Computed values

At the optB86b-vdW level, monoclinic ordered In$_{0.75}$Ga$_{0.25}$Te$_{0.25}$Se$_{0.75}$ in Cm (remark: doubtful: the gap is so narrow that the bands may be inverted) shows a m$_e$* of 0.06 mₑ.